HSE06 hybrid DFT predicts that holes in the valence band of PrAuSn in P6<sub>3</sub>mc, #186 has a highest power factor over relaxation time (300 K) of 0.82 ×10¹⁰ W/(m K² s), a highest power factor over relaxation time (600 K) of 2.0 ×10¹⁰ W/(m K² s) and a highest power factor over relaxation time (900 K) of 7.8 ×10¹⁰ W/(m K² s).
r2SCAN meta-GGA gives ScO<sub>2</sub> in C2/m, #12 (absolute temperature 600 K) a frequency below which heat is carried (50%) of 152 cm-1 and a frequency below which heat is carried (90%) of 331 cm-1.
r2SCAN meta-GGA predicts that HfS<sub>2</sub> in P2<sub>1</sub>/m, #11 (absolute temperature 600 K) has a frequency below which heat is carried in 100 nm grains (50%) of 68 cm-1 and a frequency below which heat is carried in 100 nm grains (90%) of 231 cm-1.
r2SCAN meta-GGA gives MgZnTi<sub>2</sub>O<sub>6</sub> in R3, #146 (absolute temperature 300 K) a frequency below which heat is carried (50%) of 69 cm-1 and a frequency below which heat is carried (90%) of 208 cm-1.
r2SCAN meta-GGA predicts that K<sub>2</sub>ZnGe<sub>2</sub>O<sub>6</sub> in C222<sub>1</sub>, #20 has a highest polar longitudinal frequency of 870 cm-1.
PBEsol+SOC gives LiCaSn in P-6m2 a resistivity at 300 K (a) of 59 μΩ cm and a resistivity at 300 K (c) of 65 μΩ cm.
PBEsol+SOC gives TaIrGa in P-62m a superconducting gap of 0.11 meV, a gap spread of 85 %, a London penetration depth of 75 nm, a coherence length of 510 nm, a Sommerfeld coefficient with phonon enhancement of 3.9 mJ/(K² mol of formula units) and a states of both spins at Fermi level of 0.38 per eV per atom.
r2SCAN+SOC predicts that CB electrons in B32 NaIn (remark: The undoped crystal's own electrons and holes change the coefficient by 10 μV/K or more up to 10²¹ per cm³ at 300 K, up to 10²¹ at 600 K and up to 10²¹ at 900 K, and the second set's often at heavier doping and lower temperature too. Those values hang on the overlap, and on giving electrons and holes the same relaxation time. r2SCAN can close a real gap. HSE06 gives these bands no gap) has a highest power factor over relaxation time (300 K) of 8.5 ×10¹⁰ W/(m K² s), a highest power factor over relaxation time (600 K) of 31 ×10¹⁰ W/(m K² s) and a highest power factor over relaxation time (900 K) of 62 ×10¹⁰ W/(m K² s).
r2SCAN+SOC predicts that TiFeCoGa in F-43m, #216 (remark: The undoped crystal's own electrons and holes change the coefficient by 10 μV/K or more up to 10¹⁹ per cm³ at 300 K, up to 10²⁰ at 600 K and up to 10²⁰ at 900 K, and the second set's often at heavier doping and lower temperature too. Those values hang on the gap, and on giving electrons and holes the same relaxation time. HSE06 gives these bands a gap of 1.01 eV) has a undoped carriers of each sign (300 K) of 1.4e+19 per cm³, a undoped carriers of each sign (600 K) of 8.4e+19 per cm³ and a undoped carriers of each sign (900 K) of 2.1e+20 per cm³.
r2SCAN meta-GGA predicts that Sr<sub>2</sub>PdPt<sub>3</sub>Al<sub>4</sub> in P-4m2, #115 has an electron phonon coupling lambda of 0.44, a three lowest branches share of lambda of 40 %, a superconducting temperature of 0.31 K, a superconducting temperature anisotropic of 0.35 K, a superconducting temperature by McMillan's formula of 0.40 K and a superconducting temperature by Allen and Dynes formula of 0.40 K.
r2SCAN meta-GGA gives SrGeO3 in P-1 an electronic permittivity of 3.01, an ionic permittivity of 5.99, a refractive index of 1.73, a birefringence of 0.018, a reflectance below the gap of 0.072 and an electronic polarisability of 7.21 Å³ per formula unit.
r2SCAN+U gives CaCrO(PO<sub>4</sub>) in C2/c, #15 an isochoric specific heat at 298 K of 0.664 J/(g K).